Calculated properties

AgZnGaS₃ [Cm], (001) biaxial strain, ε∥ = +2%, ε⊥ = 0 | LDA | computed band gap: 0.46 eV
NbNiGe [Pnma], (001) biaxial strain, ε∥ = +2%, ε⊥ = 0 | PET-MAD-S 1.6 (machine-learned potential) | energy relative to the unstrained cell: 13.76 meV/atom | mean in-plane stress, positive in tension: 7.498 GPa
AgCuAl [Imma], lattice parameters set to PtCuAl values | r²SCAN | density of states within about 0.2 eV of the Fermi level: 0.202 states/eV per atom
Eu₂Zn₂GeSn [P6̄m2] | PET-OMat-S (machine-learned potential) | volume: 24.9 Å³ per atom
CsAgS₃ [C2/c], -1% biaxial strain parallel to (001) | GGA-PBEsol | hole mass (harmonic mean over directions): 1.282 m_e | energy relative to the unstrained cell: 0.506 meV/atom | mean in-plane stress, positive in tension: -0.268 GPa
Ti₈SiC₃ [R3̄m] | r²SCAN | formation energy: -0.52 eV per atom
LiCN [Pmmn] | LDA | bulk modulus: 40 GPa
Gd₂Mn₂O₇ [C2/m] | HSE | largest spin moment on one atom: 6.866 μB
WPd₆Ga [P4/mmm], +1% biaxial strain parallel to (100) | MACE-MPA-0 (machine-learned potential) | volume: 15.3 Å³ per atom
ZrNiGe [P4/nmm], pressure: 15 GPa | optPBE-vdW | volume: 14.8 Å³ per atom
TaCoNiAl₅ [Pmm2] | MACE-MPA-0 (machine-learned potential) | shear modulus (Hill average): 70.04 GPa | Young's modulus (Hill average): 181.3 GPa | Poisson's ratio (Hill average): 0.294 | longitudinal speed of sound in a polycrystal: 6.102 km/s | transverse speed of sound in a polycrystal: 3.294 km/s | elastic Debye temperature: 454.9 K
Mn₆BSi₂ [P6̄2m], FM | r²SCAN | formation energy: -0.32 eV per atom
MgCd₂HgTe₄ [P3m1] | HSE | computed smallest direct gap: 1.190 eV | shear modulus (Hill average): 14.29 GPa | Young's modulus (Hill average): 38.22 GPa | elastic constant C11: 59.80 GPa | elastic constant C12: 32.18 GPa | elastic constant C13: 25.29 GPa
Co₉B₂Ge₄ [I4̄2m], [001] axis strained uniaxially by +4.5% | r²SCAN | mean transverse strain: -1.122 %
Nb₂WSi₃C₆ [P3m1] | PET-OMat-S (machine-learned potential) | shear modulus (Hill average): 75.64 GPa | Young's modulus (Hill average): 201.0 GPa | elastic constant C11: 318.7 GPa | elastic constant C12: 122.1 GPa | elastic constant C13: 124.0 GPa | elastic constant C33: 386.1 GPa
C₈H₇SbS₂ [P2₁] | r2SCAN+D3(BJ) | volume: 13.3 Å³ per atom
Al₂Se₃S₂ [Cm], [010] axis strained uniaxially by +2% | HSE | computed band gap: 2.76 eV
SnWS₄ [P4̄m2] | r²SCAN | density of states within about 0.4 eV of the Fermi level: 0.303 states/eV per atom
Lu₄CO₃ [Cmmm] | r²SCAN | formation energy: -2.57 eV per atom
In₂AlSb₂As [Cm] | GGA-PBEsol (remark: doubtful: the gap is so narrow that the bands may be crossed or inverted) | computed band gap: 0.06 eV
RaCrS₂ [P4/nmm], +3% biaxial strain parallel to (001) | GGA-PBEsol | energy relative to the unstrained cell: 19.47 meV/atom | mean in-plane stress, positive in tension: 4.120 GPa
C₆H₈P₂ [P2₁/c] | r2SCAN+D3(BJ) (remark: doubtful: the cell isn't fully relaxed) | volume: 10.2 Å³ per atom
BaVMnP₂ [C2] | MACE-MPA-0 (machine-learned potential) | formation energy: -0.80 eV per atom
Pb5SnSe4Te2 [Pm] | BLYP (remark: doubtful: it includes the strain energy of another functional's geometry) | formation energy: -0.38 eV per atom
TiCrP [P6̄2m] | TM (remark: doubtful: it includes the strain energy of another functional's geometry) | formation energy: -1.03 eV per atom
CaNiSi₂ [Cmcm] | GGA-PBEsol | volume: 16.4 Å³ per atom
RbNiO6I [P312], at 4.5 GPa | LDA | volume: 14.0 Å³ per atom
Cs₃O₄F [I4/mmm], pressure: 2 GPa | r²SCAN | lattice constant a: 4.223 Å | lattice constant c: 20.13 Å | density: 4.456 g/cm³ | mean distance to the nearest neighbour: 2.092 Å | shortest distance from O to its first shell of neighbours: 1.337 Å | longest distance from O to its first shell of neighbours: 1.337 Å
ZrGeO₄ [I4₁/a], applied [100]–[001] shear of +6.75% | r²SCAN (remark: doubtful) | hole mass (harmonic mean over directions): 1.300 m_e
Ga₄NP₂As [P3m1], P3m1-ordered, unlike-pair fraction 40% | GGA-PBEsol | energy relative to the P3m1 order with 20% unlike pairs: -0.850 meV/atom
FeCo2Zn3 [Cmmm] | PET-OMat-S (machine-learned potential) (remark: without LO-TO splitting) | highest zone-center phonon: 260 cm⁻¹
Pb₅S₂SeTe₂ [I4mm] | LAK | volume: 33.5 Å³ per atom